| Crystal | Symmetry | Method | Result |
|---|---|---|---|
| CaSnBi2 | #123 | r2SCAN+rVV10 | bulk modulus 47 GPa |
| MgPtTe | #216 | r2SCAN | L* value 66; redness (a*) 1; CIELAB b* -2; CIE 1976 a,b chroma 2 |
| HfTiAs2 | #164 | r2SCAN | imaginary dielectric function ε2 (interband only) at 3 eV 12; imaginary dielectric function ε2 (interband only) at 5 eV 9.3 |
| Na2PtS2 | Cmc21 | r2SCAN shifted to the HSE06 gap | long-wavelength refractive index 2.39; ion-clamped dielectric constant 5.70; refractive index at 589 nm 2.57; Δn(λ → ∞) 0.529; birefringence (λ = 589 nm) 0.651; E_onset (direct absorption, α = 1/μm) 2.92 eV |
| Pb2ZnFeO6 | #146 | r2SCAN+U | shear modulus μ 50.6 GPa; Young modulus 135 GPa; Poisson's ratio (μ) 0.33; mass per unit volume 8.44 g/cm3; K 125 GPa; universal anisotropy index A^U 0.60 |
| Pt4AgAu4 | #139 | r2SCAN | average Bader volume of Pt 16.6 Å3; average Bader volume of Ag 14.4 Å3; average Bader volume of Au 16.8 Å3 |
| Rb2TiOs3O12 | C2 | r2SCAN | hole band mass in a direction inclined at 14° to [100] 4.3 m_0; m*h,b 5.1 m_0; hole effective mass at 14° from the normal to the ab plane 6.9 m_0 |
| Ca3Ga2Al3 | P63/mmc | r2SCAN | 450 nm reflectance 55 %; 550 nm reflectance 59 %; 633 nm reflectance 54 %; 650 nm reflectance 54 % |